{"compound": "Be3Ta", "space_group": "R-3m", "method": "r2SCAN meta-GGA", "R(450 nm) [%]": 47, "R(550 nm) [%]": 49, "R(633 nm) [%]": 54, "R(650 nm) [%]": 55}